DFT results

According to B3LYP-D4/C-PCM, the intermediate in the aqueous cleavage of the Si-N bond of Si(NH2)3-N(SiH3)2 (a cluster model of silicon nitride) by HF2⁻ (3 further explicit waters, etchant at 1 mol/L, associative path; at this point: adduct) has a Si-N distance (bond to the leaving group) of 1.777 Å, a Si-F distance (new bond) of 1.723 Å and an angle between the new bond and the bond to the leaving group of 96 degrees.
At the HISS + transition-state theory with r²SCAN prefactors level, amorphous indium gallium zinc oxide (In:Ga:Zn = 3:1:1 in atomic ratio) with interstitial hydrogen (remark: a learned potential made the glass; the activation energy is too high, to judge by measurements) shows a standard deviation over samples of the activation energy of the defect's diffusivity (charge +1, 100 to 400 °C) of 0.14 eV.
At the PBEsol + harmonic transition-state theory on rescaled r²SCAN geometries and vibrations level, interstitial oxygen diffusion in PtAl2 (platinum dialuminide) (space group Fm-3m) (remark: not checked against measurements; a lower, broken-up form of the interstitial isn't counted) shows a log10 of the diffusivity in m²/s (100 °C) of -9.1, a log10 of the diffusivity in m²/s (400 °C) of -8.3, a log10 of the diffusivity in m²/s (800 °C) of -7.9, an activation energy of diffusion (Arrhenius slope at 400 °C) of 0.14 eV and a log10 of the diffusion prefactor D0 in m²/s (400 °C) of -7.2.
At the r²SCAN-D4//ωB97X-D3(BJ) level, gaseous MoBr2(CO)3 (name: dibromotricarbonylmolybdenum) (remark: not checked against measurements; a ground state's spin is unsure) shows a vertical ionization energy of 8.56 eV, an adiabatic ionization energy of 8.36 eV, a vertical electron affinity of 2.47 eV and an adiabatic electron affinity of 3.36 eV.
According to harmonic transition-state theory on rev-vdW-DF2, the Al3Ti(110) surface reaction AlH2(CH3CH(CH3)O) → AlH2 + CH3CH(CH3)O (Al termination, all species adsorbed) (remark: this method missed its lab check on barriers) has a log10 of the forward rate constant in s⁻¹ (200 °C) of 8.1, a log10 of the forward rate constant in s⁻¹ (300 °C) of 8.9, a log10 of the forward rate constant in s⁻¹ (400 °C) of 9.4, a log10 of the backward rate constant in s⁻¹ (300 °C, per site at unit coverages) of 12.0 and a log10 of the reaction probability per collision from the gas (300 °C) of 0.0.
At the PBEsol + non-self-consistent spin-orbit coupling on rescaled r²SCAN geometries level, a free-standing wire, 1.19 nm across and running along [111], of W (wolfram) (space group Im-3m) (longitudinal transport at 300 K, 19 atoms per period) (remark: not checked against measurements) shows a ballistic conductance of 15.5 G₀, a ballistic conductance per cross-sectional area of 1.10 ×10¹⁵ S/m², a ratio to the bulk's ballistic conductance per area of 1.27 and a ratio to the bulk's conductivity (at the same constant relaxation time) of 0.804.
At the LAK on r²SCAN geometries level, an O atom (bonded to 2 In and 2 Ga at 1.99 to 2.16 Å) in non-crystalline InGaZnO4 formed by cooling at 270 kelvin per picosecond (quenched structure 3, no defects) (remark: such values missed their lab check; a learned potential made the glass) shows a quadrupole coupling C_Q of ¹⁷O of 3.02 MHz.
At the DFT (r2SCAN) level, rhombohedral InGaZnO4 (R3m) with Tl substituting for 11.1% of the Ga (1.4×10²¹ dopants per cm³) (non-SOC calculation, crystal with distinct Ga and Zn layers, ordered array of charge-neutral dopants, undoped lattice constants from r2SCAN) (remark: the same calculation in HSE06 missed its lab check) shows a computed change in the band gap on doping (between the host-like band edges) of -0.191 eV.
At the r²SCAN-D4/SMD//B3LYP-D4 level, Si–C scission (cluster: Si(OH)F2-CH3, model for: low-k SiCOH, etchant: aq. F⁻) (1 M etchant, 3 more waters treated explicitly, associative channel) (remark: this method missed its lab check; the change with temperature is unreliable) shows a log10 of the Eyring rate per bond in s⁻¹ (80 °C, 1 mol/L of etchant) of -9.0.
According to rev-vdW-DF2, the band of the symmetric Mo-O stretch of O bonded to Mo (one mode per cell) at the reacting site after the step Si-H* + MoO2Cl2 → Si-MoO2Cl* + HCl on (111) face of silicon with one hydrogen atom chemisorbed on each outermost atom (in-plane cell area of 1.2 nm²) (remark: the product may have lower forms) has a mean length of the stretching bonds of 1.700 Å.
At the r²SCAN+rVV10//rev-vdW-DF2 level, the CN(ads) layer on HfSi(210) (Si-term., b < c < a) (in-plane cell area 1.07 nm²) (remark: not checked against measurements; the surface itself rearranges) shows a mean formation energy per adsorbate (6.5 per nm², against CH4(g), NH3(g) and H2(g)) of 2.61 eV.
According to ωB97M-V//ωB97X-D3(BJ), the dissociative (e,2e) reaction of gas-phase BOF leading to neutral BO and the F⁺ ion (remark: not checked against measurements) has a thermochemical threshold energy at 0 K of 24.41 eV.